non-crystalline Ga-Zn oxide of metal composition Ga:Zn = 1:2, 84 O atoms, defect-free, quenched sample 7 / r2SCAN (remark: not checked against measurements; a learned potential made the glass) / SD over atoms of the O 1s chemical shift (initial state): 0.41 eV / lowest initial-state O 1s BE shift relative to the site average: -0.96 eV / max. initial-state O 1s BE shift (vs. the mean of these O atoms): 1.23 eV
a-InGaZnO (In:Ga:Zn = 3:1:1), 98 O atoms, defect-free, quenched sample 8 / r2SCAN (remark: not checked against measurements; a learned potential made the glass) / SD over atoms of the O 1s chemical shift (initial state): 0.39 eV / lowest initial-state O 1s BE shift relative to the site average: -0.98 eV / max. initial-state O 1s BE shift (vs. the mean of these O atoms): 0.95 eV